Computed values

HSE06 on r2SCAN geometries run on amorphous Ga-Zn-O with Ga:Zn = 2:1, O atom (bonded to 3 Ga; 2.70 Å from the defect) at an O vacancy holding one H (charge +1; as H on metal; the missing O was bonded to 2 Ga and 1 Zn; nearest metals Ga at 1.8 Å, Zn at 2.1 Å, Ga at 2.7 Å, Ga at 3.6 Å and Ga at 3.6 Å) (remark: such values missed their lab check; a learned potential made the glass) finished: ¹⁷O quadrupole coupling constant (C_Q) = 6.46 MHz
LAK on r2SCAN geometries run on amorphous In-Zn-O with In:Zn = 1:5, O atom (bonded to 1 In and 3 Zn; 3.10 Å from the defect) at an O vacancy holding one H (charge +1; as H on metal; the missing O was bonded to 1 In and 3 Zn; nearest metals Zn at 2.1 Å, Zn at 2.2 Å, Zn at 2.4 Å, In at 2.4 Å and Zn at 3.1 Å) (remark: such values missed their lab check; a learned potential made the glass) finished: ¹⁷O quadrupole coupling constant (C_Q) = -2.87 MHz
r2SCAN run on amorphous Ga-Zn-O with Ga:Zn = 1:1, O atom (bonded to 2 Ga and 1 Zn; 3.62 Å from the defect) at interstitial H (charge -1; as H on metal; nearest metals Zn at 1.6 Å, Zn at 1.8 Å, Ga at 3.1 Å, Ga at 3.2 Å and Zn at 3.3 Å) (remark: such values missed their lab check; a learned potential made the glass; usually not the lowest form at this charge) finished: ¹⁷O quadrupole coupling constant (C_Q) = 5.14 MHz, EFG tensor asymmetry = 0.33
r2SCAN run on amorphous mixed oxide of indium, gallium and zinc in the atomic proportions 1:4:1, O atom (bonded to 1 In and 2 Ga; 2.83 Å from the defect) (the lower in coupling of 2 such) at interstitial H (charge -1; as H on metal; nearest metals Ga at 1.6 Å, Zn at 2.7 Å, Ga at 3.1 Å, Ga at 3.2 Å and Zn at 3.3 Å) (remark: such values missed their lab check; a learned potential made the glass; usually not the lowest form at this charge) finished: ¹⁷O quadrupole coupling constant (C_Q) = 2.90 MHz, EFG tensor asymmetry = 0.86